[r2SCAN+rVV10] RbPuSe4 (space group P4/nbm): average Bader volume per Rb atom = 28.8 Å3, average Bader volume per Pu atom = 20.6 Å3, average Bader volume per Se atom = 30.4 Å3
[DFT (r2SCAN)] Mg₂Ir₃Sn₂ (space group R3̄m): bulk modulus B_0 = 142 GPa